| Compound | Space group | Theory | E_surf [J m-2] |
|---|---|---|---|
| orthorhombic Zr6ON2 (102) surface | Pnnm | DFT-r2SCAN | 2.02 |
| monoclinic KBiP2S6 (100) surface | P21 | DFT-r2SCAN | 0.17 |
| rhombohedral Li12Cd6In (32-51) surface | R-3 | DFT-r2SCAN | 0.66 |
| rhombohedral Sr3GdRhO6 (11-20) surface | R-3c | DFT-r2SCAN | 0.96 |
| NiAs-type ZrTe (10-10) surface | - | DFT-r2SCAN | 0.81 |
| hexagonal Au2InGa2 (0001) surface | P63/mmc | DFT-r2SCAN | 0.80 |
| orthorhombic LiNiSbO4 (100) surface | Imma | DFT-r2SCAN | 1.21 |
| tetragonal LaAu4In2 (112) surface | I4/mmm | DFT-r2SCAN | 0.69 |